- CoFeMnNi (Pmm2, no. 25): GGA-PBEsol unit cell dimension a 2.437 Å, b 3.474 Å, unit cell dimension c 4.886 Å, mass density 9.168 g/cm³, nearest-neighbor distance averaged over all atoms 2.396 Å, shortest bond length from Co to its first coordination sphere 2.409 Å
- ordered Pd2Ge0.5Si0.5 (Pmmn, no. 59): GGA-PBE unit cell dimension a 4.375 Å, b 5.670 Å, unit cell dimension c 7.210 Å, mass density 9.776 g/cm³, nearest-neighbor distance averaged over all atoms 2.500 Å
- O16Pt3Sr8V (I-4, no. 82): PBE+U unit cell dimension a 5.553 Å, unit cell dimension c 25.98 Å
- Cd2HgS3 (I-4m2): r²SCAN unit cell dimension a 4.178 Å, unit cell dimension c 17.66 Å, mass density 5.620 g/cm³, nearest-neighbor distance averaged over all atoms 2.551 Å, shortest bond length from Cd to its first coordination sphere 2.547 Å, first-shell Cd bond distance (max.) 2.550 Å